Calculated properties

atomic H on F-precovered Rh(111) (9.9 F/nm²) (slab area 1.01 × 10⁻¹⁴ cm² per cell) was studied in rev-vdW-DF2, where its net charge of the adsorbed species by Bader analysis equals -0.09 e, its ΔWF on adsorption equals 0.07 eV and its highest-frequency harmonic mode of the adsorbate equals 1147 cm⁻¹.